compound, functional, remark, result
In0.4375Al0.0625Ga0.5As0.5P0.5–In0.1875Al0.8125As0.25P0.625Sb0.125 heterointerface on a (110) GaAs substrate, HSE06 + SOC, -, electron barrier from the first layer into the second 0.046 eV; hole barrier from the first layer into the second 0.257 eV; calculated first layer's gap 1.473 eV; calculated second layer's gap 1.777 eV
In0.6875Al0.125Ga0.1875P–InP heterointerface on a (001) InP substrate, HSE06 + SOC, -, electron barrier from the first layer into the second -0.216 eV; hole barrier from the first layer into the second 0.050 eV; calculated first layer's gap 1.550 eV; calculated second layer's gap 1.384 eV
In0.25Ga0.75Sb/AlAs0.25Sb0.75 on GaSb(110), HSE06 + SOC, -, electron barrier from the first layer into the second 0.393 eV; hole barrier from the first layer into the second 0.641 eV; calculated first layer's gap 0.428 eV; calculated second layer's gap 1.462 eV
LaLu0.75Y0.25O3–BaSnO3 heterointerface on a (001) BaSnO3 substrate, a dielectric-dependent hybrid + SOC, this method failed a lab check: barrier for electrons, electron barrier from the first layer into the second -4.425 eV
GaSb–CdSe heterointerface on a (110) GaSb substrate, HSE06 + SOC, this method failed a lab check: barrier for electrons, electron barrier from the first layer into the second -0.679 eV
Hg0.25Cd0.75Te–CdTe heterointerface on a (001) CdTe substrate, HSE06 + SOC, -, electron barrier from the first layer into the second 0.325 eV; hole barrier from the first layer into the second 0.136 eV; calculated first layer's gap 0.805 eV; calculated second layer's gap 1.266 eV
In0.625Ga0.375As/InP0.75Sb0.25 on In0.625Ga0.375As(001), HSE06 + SOC, -, electron barrier from the first layer into the second 0.321 eV; hole barrier from the first layer into the second -0.131 eV; calculated first layer's gap 0.520 eV; calculated second layer's gap 0.710 eV
GaAs0.375P0.625/In0.4375Ga0.5625As on GaAs(110), HSE06 + SOC, -, electron barrier from the first layer into the second -0.472 eV; hole barrier from the first layer into the second -0.414 eV; calculated first layer's gap 1.691 eV; calculated second layer's gap 0.804 eV